We ran PBEsol on the (010) surface plane of BaSeS (No. 9) (7.2 Å thick layer) and found that its mean distance to the nearest neighbour is 2.557 Å, its distance between the film's outermost nuclei is 5.659 Å and its shortest distance between two atoms is 2.238 Å.

We ran PBEsol on the (11$\bar{2}$0) surface plane of layered α-LiAlO$_{2}$ (7.0 Å thick layer) and found that its mean distance to the nearest neighbour is 1.870 Å, its distance between the film's outermost nuclei is 5.619 Å and its shortest distance between two atoms is 1.766 Å.

When the (010) surface plane of Sc$_{2}$TaNbO$_{8}$ (No. 65) (10.4 Å thick layer) is calculated with PBE, the mean distance to the nearest neighbour is 1.984 Å, the distance between the film's outermost nuclei is 9.491 Å and the shortest distance between two atoms is 1.865 Å.

We ran PBEsol on the (100) surface plane of LiBGeO$_{4}$ (No. 82) (4.5 Å thick layer) and found that its mean distance to the nearest neighbour is 1.570 Å, its distance between the film's outermost nuclei is 4.170 Å and its shortest distance between two atoms is 1.337 Å.

When the (001) surface plane of FeVSi$_{2}$ (No. 4) (9.1 Å thick layer) is calculated with PBEsol (remark: doubtful), the mean distance to the nearest neighbour is 2.300 Å, the distance between the film's outermost nuclei is 8.098 Å and the shortest distance between two atoms is 2.255 Å.

When a 2D form of SnCuS$_{2}$ (No. 99) (2 layers thick) is calculated with rev-vdW-DF2, the mean distance to the nearest neighbour is 2.417 Å, the height between the outermost atoms is 5.802 Å and the mean spacing of the layers is 4.056 Å.

We ran rev-vdW-DF2 on a 2D form of Ge$_{2}$SSe (No. 26) (layer number N = 1) and found that its mean distance to the nearest neighbour is 2.468 Å, its height between the outermost atoms is 2.503 Å, its lattice constant a is 3.830 Å and its lattice constant b is 4.289 Å.

We ran PBE on the (010) surface plane of HfSnO$_{4}$ (No. 65) (3.5 Å thick layer) and found that its mean distance to the nearest neighbour is 2.055 Å, its distance between the film's outermost nuclei is 2.612 Å and its shortest distance between two atoms is 2.035 Å.

We ran PBE+D3(BJ) on a 2D form of 3R-WS$_{2}$ (No. 160) (3 layers thick) and found that its mean distance to the nearest neighbour is 2.408 Å, its height between the outermost atoms is 15.28 Å and its mean spacing of the layers is 6.063 Å.

We ran PBEsol on the (10-10) surface of TiCrP (P-62m) (16.5 Å film) (remark: doubtful) and found that its mean distance to the nearest neighbour is 2.372 Å, its distance between the film's outermost nuclei is 15.13 Å and its shortest distance between two atoms is 2.253 Å.

We ran PBE on the (11$\bar{2}$0) surface plane of WC-type NbN (5.9 Å thick layer) and found that its mean distance to the nearest neighbour is 2.119 Å, its distance between the film's outermost nuclei is 4.234 Å and its shortest distance between two atoms is 2.057 Å.

We ran PBE on the (001) surface plane of AgP$_{2}$ (No. 14) (18.1 Å thick layer) and found that its mean distance to the nearest neighbour is 2.290 Å, its distance between the film's outermost nuclei is 16.97 Å and its shortest distance between two atoms is 2.102 Å.

When the (001) surface plane of Ir$_{2}$Pd$_{3}$ (No. 71) (13.6 Å thick layer) is calculated with PBEsol, the mean distance to the nearest neighbour is 2.661 Å, the distance between the film's outermost nuclei is 12.02 Å and the shortest distance between two atoms is 2.655 Å.

We ran PBE on the (100) surface plane of rutile (TiO$_{2}$) (9.3 Å thick layer) and found that its mean distance to the nearest neighbour is 1.853 Å, its distance between the film's outermost nuclei is 8.910 Å and its shortest distance between two atoms is 1.834 Å.

We ran PBEsol on the (111) surface plane of Mn$_{3}$Ge (No. 221) (10.4 Å thick layer) and found that its mean distance to the nearest neighbour is 2.476 Å, its distance between the film's outermost nuclei is 8.618 Å and its shortest distance between two atoms is 2.451 Å.

When a (001) thin film of NiSi (ca. 9 Å thick, outermost nickel exchanged for iridium) is calculated with PBEsol, the mean distance to the nearest neighbour is 2.336 Å, the height between the outermost atoms is 7.786 Å and the distance from a replaced site to the nearest atom of the rest of the film is 2.331 Å.

When the (11-20) surface of Hg2STe (R3m) (4.3 Å film) is calculated with LDA, the mean distance to the nearest neighbour is 2.519 Å, the distance between the film's outermost nuclei is 2.991 Å and the shortest distance between two atoms is 2.442 Å.

We ran PBE on the (010) surface plane of Sb$_{2}$SeTe$_{2}$ (No. 8) (8.4 Å thick layer) and found that its mean distance to the nearest neighbour is 2.732 Å, its distance between the film's outermost nuclei is 9.068 Å and its shortest distance between two atoms is 2.581 Å.

We ran PBE on a (11$\bar{2}$0) thin film of MgAl (around 9 Å thick, {110} surface in the parent cubic setting, substitutional In on the outermost Mg sites) and found that its mean distance to the nearest neighbour is 2.873 Å, its height between the outermost atoms is 7.807 Å and its distance from a replaced site to the nearest atom of the rest of the film is 3.026 Å.

When the (11$\bar{2}$0) surface plane of In$_{5}$N$_{2}$As$_{3}$ (No. 160) (5.9 Å thick layer) is calculated with PBEsol, the mean distance to the nearest neighbour is 2.321 Å, the distance between the film's outermost nuclei is 4.907 Å and the shortest distance between two atoms is 2.077 Å.

We ran PBEsol on a (111) thin film of PdCd$_{3}$ (ca. 7 Å thick, outermost cadmium exchanged for mercury) and found that its mean distance to the nearest neighbour is 2.854 Å, its height between the outermost atoms is 5.314 Å and its distance from a replaced site to the nearest atom of the rest of the film is 2.987 Å.

When the (100) surface of SmPtSi3 (I4mm) (4.3 Å film) is calculated with PBE, the mean distance to the nearest neighbour is 2.576 Å, the distance between the film's outermost nuclei is 2.437 Å and the shortest distance between two atoms is 2.427 Å.

We ran r2SCAN on the (110) surface plane of zincblende ZnS (3.8 Å thick layer) and found that its mean distance to the nearest neighbour is 2.245 Å, its distance between the film's outermost nuclei is 2.187 Å and its shortest distance between two atoms is 2.245 Å.

We ran PBE on the (100) surface plane of WMo (No. 65) (9.5 Å thick layer) and found that its mean distance to the nearest neighbour is 2.661 Å, its distance between the film's outermost nuclei is 7.645 Å and its shortest distance between two atoms is 2.625 Å.

When the (110) surface plane of Co$_{2}$PtNiAl$_{4}$ (No. 123) (6.0 Å thick layer) is calculated with PBEsol, the mean distance to the nearest neighbour is 2.455 Å, the distance between the film's outermost nuclei is 4.325 Å and the shortest distance between two atoms is 2.385 Å.

When the (010) surface of CdZnSSe (Pmc21) (14.1 Å film) is calculated with r2SCAN, the mean distance to the nearest neighbour is 2.418 Å, the distance between the film's outermost nuclei is 12.08 Å and the shortest distance between two atoms is 2.341 Å.

When a sheet of NbSSe (R3m) (4 layers) is calculated with PBE+D3(BJ), the mean distance to the nearest neighbour is 2.506 Å, the height between the outermost atoms is 21.41 Å and the mean spacing of the layers is 6.054 Å.

We ran PBEsol on the (101) surface plane of Ba$_{3}$Sc$_{2}$O$_{6}$ (No. 139) (8.1 Å thick layer) and found that its mean distance to the nearest neighbour is 2.174 Å, its distance between the film's outermost nuclei is 7.556 Å and its shortest distance between two atoms is 1.931 Å.

When the (11$\bar{2}$0) surface plane of WCo (No. 187) (5.4 Å thick layer) is calculated with PBEsol, the mean distance to the nearest neighbour is 2.447 Å, the distance between the film's outermost nuclei is 3.688 Å and the shortest distance between two atoms is 2.411 Å.

When a sheet of Li2Mo6P3Cl3 (Pm) (1 layer) is calculated with PBE+D3(BJ), the mean distance to the nearest neighbour is 2.509 Å, the height between the outermost atoms is 5.859 Å, the lattice constant a is 4.379 Å and the lattice constant b is 8.442 Å.

We ran PBE on the (001) surface plane of cubic CoSe$_{2}$ (5.8 Å thick layer) and found that its mean distance to the nearest neighbour is 2.375 Å, its distance between the film's outermost nuclei is 4.410 Å and its shortest distance between two atoms is 2.357 Å.

We ran PBEsol on the (010) surface plane of MnFeB$_{2}$ (No. 26) (4.0 Å thick layer) and found that its mean distance to the nearest neighbour is 1.869 Å, its distance between the film's outermost nuclei is 2.875 Å and its shortest distance between two atoms is 1.681 Å.